{"formula": "zinc-blende GaAs", "case": "arsenic-tellurium pair (As_Ga–Te_As), charge 0, spin 1/2, about C3v symmetry, nucleus: As with 4 Ga at 2.44 to 2.45 Å, 5.53 Å from the atom with the most spin, mean of 3 alike", "xc": "DD-PBE0 on HSE06 geometries", "remark": "the isotropic part lacks core polarization", "isotropic ⁷⁵As hyperfine coupling a [MHz]": 51.5, "axial ⁷⁵As hyperfine coupling b (A∥ = a + 2b) [MHz]": 3.78}